DFT results

At the r2SCAN+rVV10 shifted to the HSE06 gap level, TcHICl6 (P1) shows a refractive index at long wavelengths of 2.06, an electronic permittivity of 4.22, a refractive index at 589 nm of 2.21, a birefringence at long wavelengths of 0.443, a birefringence at 589 nm of 0.579 and an onset of direct absorption at 1 per μm of 2.54 eV.